When In2BP3 in I-4m2, no. 119 is calculated with DFT-LDA (remark: doubtful: it includes the strain energy of another functional's geometry), the formation enthalpy is 0.1 eV per atom. When Sr2In2O5 in I-42m, no. 121 (on the lattice of Ba2In2O5) is calculated with evGW0@r²SCAN, the theoretical bandgap energy is 3.0 eV. When CdGa4As4Se in R3m, no. 160 is calculated with hybrid DFT (HSE06), the theoretical bandgap energy is 1.2 eV. We ran hybrid DFT (HSE06) on InGaSbAs in Cc, no. 9 and found that its volume is 29 Å³/atom. When ZrSb2 in I4/mcm, no. 140 is calculated with DFT (r2SCAN), the lowest zone-center optical phonon frequency (negative if imaginary) is 53.08 1/cm. When MgAg2SnSSe3 in Cm is calculated with DFT (PBEsol), the lowest zone-center optical phonon frequency (negative if imaginary) is 31.90 1/cm. When NaAcSeTe in R3m, no. 160 is calculated with DFT (PBEsol) (remark: without LO-TO splitting), the top zone-centre optical mode is 150 1/cm. When LiNiAl2 in Fm-3m, no. 225 is calculated with hybrid DFT (HSE06), the volume is 12 Å³/atom. When Ta2CrRu in Fm-3m, no. 225 (on the lattice of Ta2WRu) is calculated with DFT (PBEsol), the density of states within about 0.2 eV of the Fermi energy is 0.309 states/eV per atom, the mean Fermi velocity ⟨v_F⟩ is 4.137 10⁵ m/s and the max. atomic spin moment m_s is 0.000 μB. We ran DFT (r2SCAN) on Ga5N3P2 in R-3m, no. 166 (remark: without LO-TO splitting) and found that its top zone-centre optical mode is 521 1/cm. When Sr2Pt2In in Immm, no. 71 is calculated with WC, the density of states within about 0.2 eV of the Fermi energy is 0.541 states/eV per atom. We ran mBEEF on Ti2CSb in P6_3/mmc, no. 194 and found that its volume is 15 Å³/atom. We ran PET-OMat-S (machine-learned potential) on La3Al2 in Immm, no. 71 (remark: without LO-TO splitting) and found that its top zone-centre optical mode is 292 1/cm. We ran DFT (PBEsol) on Pd7Au in C2/m, no. 12 and found that its average distance d_avg from Pd to the 12 nearest atoms is 2.759 Å and its average distance d_avg from Au to the 12 nearest atoms is 2.774 Å. When CrB-type YSi (+1.6% uniaxial strain along [100]) is calculated with hybrid DFT (HSE06), the lowest zone-center optical phonon frequency (negative if imaginary) is 150.5 1/cm. We ran hybrid DFT (HSE06) on MnCo2Ge in Fm-3m, no. 225 and found that its volume is 12 Å³/atom.